DFT results

HISS gives interstitial O in non-crystalline Ga-Zn oxide of metal ratio Ga:Zn = 1:5 (at a site where it rests at charge 0 as a peroxide ion, with O bonded to Ga at 1.94 Å, Zn at 2.05 Å, Zn at 2.23 Å, and O bonded to Zn at 1.97 Å, Zn at 2.14 Å) (remark: a learned potential made the glass; not checked against measurements, and a related check on crystals missed; a single hole may be bound too weakly; one site in one model; a lower form of another sort isn't counted) a transition level ε(-1/0) measured down from the CBM of 1.23 eV, a transition level ε(-2/-1) measured down from the CBM of 1.64 eV, an acceptor ionization energy (-1/0) of 2.17 eV and a transition level ε(-2/-1) measured from the VBM of 1.75 eV.

LAK on r²SCAN geometries predicts that an O atom (bonded to 2 In and 2 Ga at 1.83 to 2.38 Å) in amorphous In-Ga-Zn-O (In:Ga:Zn = 3:1:1) (defect-free, quenched sample 1) (remark: such values missed their lab check; a learned potential made the glass) has a C_Q(¹⁷O) of 1.87 MHz.

DFT-r2SCAN gives NbN (space group Fm-3m) (in tension along [110], other stresses relaxed) (remark: in r2SCAN the structure is unstable, or nearly so, even before it's strained) a lateral strain normal to both the tensile axis and [001] at 7.2% elongation of -4.5 % and a lateral strain normal to both the tensile axis and [001] at 7.5% elongation of -4.8 %.

ωB97X-D3(BJ) gives gaseous SnMe3(OH)⁺ (doublet, cation of: hydroxotrimethyltin) a vibrational zero-point energy of 3.260 eV.

rev-vdW-DF2 predicts that an isolated Cu adatom on O-covered Mo(110) (0.5 ML O in threefold hollows, 2×1 structure) (remark: the same calculation in r2SCAN+rVV10 missed its lab check on metal adatoms) has an adatom adsorption energy E_ads (gas-phase atom as zero, negative if bound) of -2.712 eV.

PBE0-D3(BJ) gives the gas-phase reaction Cr(acac)3 + H2O → Cr(OH)(acac)2 + Hacac (acac: acetylacetonato) (remark: not checked against measurements; the saddle lies below the separated products; the barrier from the reactants' complex may be much higher) a Δ‡H (one step, 298 K, from separated reactants) of 90.3 kJ mol⁻¹ and an entropic term ΔS‡ of the one-step barrier at 298 K and 1 bar, measured from separated reactants of -135 J/(mol K).

ωB97M-V//PBE0-D3(BJ) gives the gas-phase reaction Rh(hfac)(cod) → Rh(hfac) + cod (cod: 1,5-cyclooctadiene, hfac: hexafluoroacetylacetonato) (remark: not checked against measurements; the functionals disagree widely; a ground state's spin is unsure) a BDE_298 of 352.0 kJ mol⁻¹, a G(products) − G(reactants) at 298 K and 1 bar of 283 kJ mol⁻¹, a G(products) − G(reactants) at 500 K and 1 bar of 235 kJ mol⁻¹ and a G(products) − G(reactants) at 700 K and 1 bar of 188 kJ mol⁻¹.

r²SCAN on r²SCAN+rVV10 geometries gives the reaction Si-O + HCl → Si-Cl + H-O of one molecule with one Si-O bond in non-crystalline Si2N2O (lowest found in a search over such bonds) (remark: the same calculation in r2SCAN+rVV10 missed its lab check on reaction energies; a learned potential made the glass; the attacked bond doesn't fully break) a net reaction energy E_rxn (reference: molecule in vacuum and empty glass matrix, negative values favorable) of 0.04 eV.

CCSD(T)//ωB97X-D3(BJ) predicts that the gas-phase dissociative ionization e⁻ + SiH3(CH2Ph) → SiH2(CH2Ph)⁺ (rearranged) + H + 2 e⁻ (remark: not checked against measurements) has a thermochemical onset at 0 K of 10.34 eV.

LC-ωPBE-D3(BJ)/SMD//B3LYP-D4 gives the aqueous cleavage of the Ge-H bond of Ge(SiH3)(OH)2-H (a cluster model of SiGe) by HF (3 further explicit waters, etchant at 1 mol/L, direct path with no adduct) (remark: this method missed its lab check; the change with temperature is unreliable; a lower path may exist; ωB97M-V's barriers for Ge and SiGe are far above those from measured etch rates) a log₁₀(k_TST/s⁻¹) per bond (80 °C, [etchant] = 1 M) of -6.5.

r²SCAN+rVV10 gives a surface In atom (bonded to 5 O, and to N of the adsorbate; 1.0 Å below the adsorbate-free surface's top heavy atom) beside the adsorbed product of the step O-H* + Hf(NEtMe)4 → O-Hf(NEtMe)3* + HNEtMe on hydroxylated (111)-oriented slab of bixbyite In2O3 with 3.4 bridged OH groups per nm² (coverage 0.56 per nm²) (remark: the product may have lower forms) a shortest In–O bond of 2.15 Å, a longest In–O bond length of 2.41 Å and an interatomic distance of the In-N bond (substrate to adsorbate) of 2.30 Å.

rev-vdW-DF2 predicts that a cluster of 2 Fe atoms on graphene (unreacted with the surface) (remark: the same calculation in r2SCAN+rVV10 missed its lab check) has an energy of the heaped or upright form less the flat-lying form of -0.40 eV.

r²SCAN+rVV10 gives the reaction O-H* + SiMe3(NMe2) → O-SiMe3* + HNMe2 (first ligand exchange) on monoclinic ZrO2(-111) ALD starting surface with 4.5 bridging hydroxyls (OH) per nm² (1.33 nm² cell) (remark: not checked against measurements) a ΔE_ads before reaction (negative if bound) of -0.88 eV, an overall reaction energy, from separated reactants to separated products of -1.01 eV, a ΔE_rxn from the separated reactants to the adsorbed products, prior to desorption of -1.48 eV and a desorption energy of the gaseous product of 0.47 eV.

DD-RSH-CAM predicts that Mo in an interstitial position (Mo_i) in rhombohedral yttrium oxyfluoride (remark: a lower state may be missing; this method missed its lab check on levels) has a zero-phonon line energy E_ZPL for capture of an electron by the defect with charge +3 of 5.07 eV, a d_FC (electron capture, initial charge state +3) of 1.04 eV, an average vibrational quantum for electron capture by a centre of charge +3 of 63 meV, a lower-bound Huang-Rhys factor for capture of an electron by the defect with charge +3 of 16.4, a classical barrier for nonradiative electron capture in the +3 charge state of 3.90 eV and a PL band maximum ħω_max for radiative capture of a CBM electron in charge state +3 of 4.03 eV.

DFT-HSE06 predicts that non-defect Hf-O bond near the interface of a-SiO2 covered by a-HfO2 (2.1 Å into the amorphous HfO2 from interface 1, total charge 0, reaction: Hf-O + HF → Hf-F + H-O) (remark: one path at one site in one model; not checked against measurements) has an initial-state energy relative to the isolated neutral site and gas-phase HF of 0.16 eV and an E_TS − E(site⁰) − E(HF, gas) of 1.33 eV.

scalar-relativistic MP2 gives a two-atom system of uncharged Ge and Cs in free space (lowest electronic state found, relative to the separate atoms) (remark: not checked against measurements) a potential energy of interaction with the atoms 2.2 Å apart of 2.041 eV, a potential energy of interaction with the atoms 2.4 Å apart of 0.710 eV, a potential energy of interaction with the atoms 2.6 Å apart of -0.491 eV and a potential energy of interaction with the atoms 2.8 Å apart of -1.158 eV.

r²SCAN with semicore states gives an O atom (bonded to 1 In and 3 Zn at 2.01 to 2.30 Å) in amorphous InGaZnO4 (a-InGaZnO4) (defect-free, quenched sample 7) (remark: such values missed their lab check; a learned potential made the glass) a C_Q(¹⁷O) of 2.94 MHz.

scalar-relativistic ωB97M-V gives a two-atom system of uncharged Mg and Au in free space (lowest electronic state found, head-on collision, by centre-of-mass energy) (remark: not checked against measurements) a minimum approach distance at an energy of 1000 eV of 0.557 Å and a minimum approach distance at an energy of 3000 eV of 0.3851 Å.

DFT-r2SCAN gives an In atom (bonded to 5 O; 3.06 Å from the defect) at interstitial H (charge -1; as a hydroxyl; nearest metals Ga at 2.4 Å, In at 2.8 Å, In at 2.9 Å, In at 3.1 Å and Ga at 3.1 Å) in amorphous In-Ga-Zn-O (In:Ga:Zn = 3:2:1) (remark: not checked against measurements; a learned potential made the glass; metals trap two of the electrons, and in HSE06 such forms are almost never as stable as charge +1; includes a lasting rearrangement of the glass; without the cell's charged background, about 0.2 eV higher per unit of positive charge; with the core hole its sign may differ) an initial-state ΔBE(In 1s) vs. the In mean in the defect-free film of 0.14 eV and an initial-state In 1s core-level shift (CLS) from the same atom's binding energy in the pristine structure of 0.12 eV.

scalar-relativistic r²SCAN gives an isolated pair of neutral Rb and In atoms (lowest electronic state found, relative to the separate atoms) (remark: not checked against measurements) a potential energy of interaction with the atoms 0.7 Å apart of 916.7 eV, a potential energy of interaction with the atoms 0.8 Å apart of 558.1 eV, a potential energy of interaction with the atoms 0.9 Å apart of 343.0 eV, a potential energy of interaction with the atoms 1 Å apart of 217.6 eV, a potential energy of interaction with the atoms 1.1 Å apart of 143.0 eV and a potential energy of interaction with the atoms 1.2 Å apart of 96.55 eV.

PBEsol ΔSCF on r²SCAN+rVV10 geometries gives a Cl atom (in Cl3In; bonded to In; one of 2 alike) of reacted InCl3 (inserted into a surface Si-Si bond) on (2×1)-reconstructed Si(100) surface with each dimer atom capped by one H (coverage 0.85 per nm²) (remark: not checked against measurements; other products may be lower) a chemical shift ΔE_b of the chlorine 2p3/2 binding energy relative to chlorine bonded to indium in InCl3 vapour of -3.22 eV.

r²SCAN+rVV10//rev-vdW-DF2 gives the reaction MoCl* → Mo* + Cl* on Si-terminated tetragonal MoSi2(112) (remark: the same calculation in rev-vdW-DF2 missed its lab check) an activation energy (E_a) relative to the adsorbed reactant state of 1.17 eV.

r²SCAN+rVV10//rev-vdW-DF2 predicts that the reaction HCOO* → CO2* + H* on Ru(10-15) (remark: the same calculation in rev-vdW-DF2 missed its lab check) has an activation energy (E_a) relative to the adsorbed reactant state of 1.04 eV.

r²SCAN on r²SCAN+rVV10 geometries predicts that a surface W atom (bonded to 10 W, and to 2 C of the adsorbate; 0.1 Å above the adsorbate-free surface's top heavy atom; one of 2 alike) beside the adsorbed product of the step RuCp2 → Ru(C5H5)* + C5H5* on bare W(110) (coverage 0.88 per nm²) (remark: the product may have lower forms) has a net Bader charge of the tungsten atom in the ground state of 0.36 e and a Bader charge on W in the core-hole state, including the charge of the hole of -0.23 e.

DFT-r2SCAN gives C14 ScRu2 (r2SCAN structure) a ρ₀λ product along a (constant mean free path approximation) of 13.8 ×10⁻¹⁶ Ω m², a (ρ₀λ)_c, constant mean free path of 6.60 ×10⁻¹⁶ Ω m² and a ρ×λ figure of merit (constant mean free path, from the isotropic average of the conductivity tensor) of 10.1 ×10⁻¹⁶ Ω m².

r²SCAN ΔSCF on r²SCAN+rVV10 geometries predicts that a C atom (in C2H5Zn; bonded to 3 H and C) of reacted ZnEt2 (split into C2H5Zn (on As) and C2H5 (on Ga)) on bare (110) face of GaAs (coverage 0.74 per nm²) (remark: its lab check passed, but had no case like this; other products may be lower) has a C 1s core-electron binding energy (CEBE) from the adsorbate-free substrate's vacuum level on a scale anchored to one measured line of 289.34 eV.

r²SCAN + transition-state theory gives an O vacancy in amorphous Ga-Zn oxide (Ga:Zn = 2:1) (168-atom sample no. 5) (remark: a learned potential made the glass; not checked against measurements; a lower path may be missing) an E_a from an Arrhenius fit of the defect diffusivity over 100–400 °C, charge state +2 of 1.31 eV and a log10 of the frequency factor D_0 for diffusion in cm²/s, charge +2, 100–400 °C of -3.1.

r²SCAN-D4/SMD//B3LYP-D4 predicts that the aqueous etch step in which HF breaks the Si-O bond of the Zr-silicate cluster Si(OH)3-OZr(OH)3 (3 further explicit waters, etchant at 1 mol/L, associative path) (remark: this method missed its lab check; the metal has fewer neighbors than in many solids, so may react far more easily than its film; the metal may hold too few waters; forms with a further bridge, which can be much lower, were left out) has a ΔG‡ at 25 °C (maximum rise in G from the reactants or any prior minimum) of 65.8 kJ mol⁻¹ and a log₁₀(k_TST/s⁻¹) per bond (25 °C, [etchant] = 1 M) of 1.3.

r²SCAN+rVV10 gives a freestanding HfO2 membrane with (-111) faces and 5 cation layers, derived from the monoclinic P21/c polymorph (at +1.5% biaxial strain, bare) (remark: the same calculation in HSE06 missed its lab check; the k-mesh can miss a band edge) a depth of the bulk valence band maximum below the average of the two surface vacuum levels of 7.17 eV.

r²SCAN+rVV10 gives the reaction N-[C4H8O]* + RuCp2 → N-Ru(C5H5)* + [C4H8O]C5H5* (RuCp2 = bis(cyclopentadienyl)ruthenium) at a full inhibitor layer of butanal (bound by butanal → C4H8O*; 0.9 per nm²) on amorphous Si3N4 with 4.3 NH2 and 4.3 NH per nm² (1.16 nm² cell) (remark: not checked against measurements; a higher saddle may lie on the way; from a constrained structure, not a true saddle; its edge-sharing tetrahedra may be unusually reactive; one patch of a glass that a learned potential made; the slab has a lower form) a transition-state level, with the zero of energy at the separated reactants of 3.10 eV and an activation barrier relative to the adsorbed state of 4.02 eV.

HISS predicts that Co in an interstitial position (Co_i) in corundum (alumina) (net spin 3 μB at charge +2 and 2 μB at charge +1) (remark: such values missed their lab check) has an emission bandwidth at 0 K for electron capture by a center of charge +2 of 0.79 eV and a spectral width of the emission at T = 0 K (h⁺ capture, initial q = +1) of 0.80 eV.

r²SCAN ΔSCF on r²SCAN+rVV10 geometries predicts that a surface Al atom (bonded to 3 N, and to Cl of the adsorbate; 0.1 Å below the adsorbate-free surface's top heavy atom; one of 2 alike) beside intact adsorbed SiH2Cl2 on bare (10-10) face of AlN (coverage 1.08 per nm²) (remark: its lab check passed, but had no case like this; its calibration, in a metal, may not carry over; at best metastable, as a reacted form is lower) has an Al 2p3/2 core-electron binding energy (CEBE) from the adsorbate-free substrate's vacuum level on a scale anchored to one measured line of 78.28 eV.